Calculated properties

| Formula | Space group | Theory | ΔEf [eV atom⁻¹] |
|---|---|---|---|
| ScCsSSe | #160 | r2SCAN meta-GGA | -1.9 |
| Zn2Cd4Se5Te | #156 | r2SCAN meta-GGA | -0.7 |
| InAl4Sb2As3 | I-4m2 | HSE06 hybrid DFT | -0.4 |
| FeGe4O4 | #72 | r2SCAN+rVV10 | -0.8 |